{"formula": "Ru7Ti2", "sg": "Fmmm, #69", "case": "on the lattice of Ti2Al7", "xc": "DFT (r2SCAN)", "density of states within about 0.2 eV of the Fermi level [states/eV per atom]": 1.488}
{"formula": "Cu2Ta", "sg": "Fd-3m, #227", "case": "+1.6% biaxial strain in the (110) plane, other dimensions held", "xc": "DFT (r2SCAN)", "density of states within about 0.2 eV of the Fermi level [states/eV per atom]": 1.816, "mean in-plane stress, positive in tension [GPa]": 6.094}